We ran DFT (LDA) on monoclinic CdAsS2Br [C2/m, monoclinic] and found that its mean electron effective mass is 0.30 m_e. When monoclinic LaGaOSeS [P2_1/m, monoclinic] is calculated with hybrid DFT (HSE06), the mean electron effective mass is 0.55 m_e. We ran DFT (PBEsol) on orthorhombic GaAl2As3 [C222, orthorhombic] (remark: doubtful) and found that its mean electron effective mass is 0.11 m_e. We ran SCAN on tetragonal Ag2WSe4 [I-42m, tetragonal] and found that its mean electron effective mass is 1.23 m_e. When cubic MgHfIrIn [F-43m, cubic] is calculated with PBEsol+D3(BJ)-ATM, the mean electron effective mass is 1.07 m_e. When In2SSe2 [I41md] is calculated with r2SCAN+rVV10, the mean electron effective mass is 0.24 m_e. When monoclinic ordered Lu2S2Te0.5Se0.5 [C2/m, monoclinic] is calculated with HLE17, the mean electron effective mass is 0.44 m_e. When rhombohedral bismuth chromite [R-3c, rhombohedral] is calculated with DFT (PBEsol) (remark: not the ground state), the mean electron effective mass is 0.55 m_e. We ran DFT (r2SCAN) on rhombohedral Rb3YBr6 [R-3, rhombohedral] and found that its mean electron effective mass is 0.95 m_e. When monoclinic lithium metathiogermanate [Cc, monoclinic] is calculated with hybrid DFT (HSE06) (remark: doubtful), the mean electron effective mass is 1.13 m_e. We ran DFT (r2SCAN) on triclinic ordered WOI2.5Br1.5 [P1, triclinic] and found that its mean electron effective mass is 0.38 m_e. We ran DFT (r2SCAN) on NaSr2AcTe3Se [Pm] and found that its mean electron effective mass is 0.43 m_e. We ran DFT (LDA) on monoclinic MgZn5SSe5 [Pm, monoclinic] and found that its mean electron effective mass is 0.11 m_e. We ran DFT (LDA) on rhombohedral ordered Zn0.8Hg0.2Te [R3m, rhombohedral] and found that its mean electron effective mass is 0.06 m_e. We ran DFT (r2SCAN) on CsLi2As [R-3m] and found that its mean electron effective mass is 0.26 m_e. We ran rev-vdW-DF2 on MgCd4SeTe4 [R3m] and found that its mean electron effective mass is 0.05 m_e. We ran DFT (LDA) on trigonal RaBi2O6 [P-31m, trigonal] and found that its mean electron effective mass is 0.37 m_e. When cubic NaIn2GaF6 [Fm-3m, cubic] is calculated with DFT (PBEsol), the mean electron effective mass is 0.46 m_e. We ran DFT (r2SCAN) on rhombohedral MgCu2Te2 [R-3m, rhombohedral] (remark: doubtful) and found that its mean electron effective mass is 0.10 m_e. When rhombohedral ordered In0.25Ga0.5Al0.25Sb [R3m, rhombohedral] is calculated with DFT (r2SCAN) (remark: doubtful: the gap is so narrow that the bands may be inverted), the mean electron effective mass is 0.03 m_e. When Cs2K2OBr2 [I4/mmm] is calculated with SCAN, the mean electron effective mass is 0.39 m_e. When tetragonal B2NP [I-42d, tetragonal] is calculated with EV93 (remark: doubtful), the mean electron effective mass is 0.37 m_e. When hexagonal KBrI2 [P6_3/mmc, hexagonal] is calculated with r2SCAN+D3(BJ), the mean electron effective mass is 0.58 m_e. When tetragonal KMgAgTe2 [I-4m2, tetragonal] is calculated with DFT (r2SCAN), the mean electron effective mass is 0.19 m_e. When KNaYScSe4 [P2/m] is calculated with AM05 (remark: doubtful), the mean electron effective mass is 0.69 m_e. We ran mBJ on orthorhombic BaO3 [Aea2, orthorhombic] and found that its mean electron effective mass is 1.32 m_e. When monoclinic bismuth niobate [C2/c, monoclinic] is calculated with SCAN, the mean electron effective mass is 1.14 m_e. We ran rVV10 on monoclinic NiC2N2Se2 [C2/m, monoclinic] (remark: doubtful: the gap is so narrow that the bands may be inverted) and found that its mean electron effective mass is 1.00 m_e. We ran DFT (LDA) on AlIrF6 [R-3] and found that its mean electron effective mass is 4.20 m_e. We ran DFT (r2SCAN) on rhombohedral scandium(III) telluride [R-3c, rhombohedral] (remark: doubtful) and found that its mean electron effective mass is 0.75 m_e. We ran DFT (r2SCAN) on Ba2PtO4 [Cmmm] (remark: doubtful) and found that its mean electron effective mass is 2.36 m_e. We ran DFT (r2SCAN) on trigonal Sc2InGa3N6 [P-3m1, trigonal] and found that its mean electron effective mass is 0.39 m_e.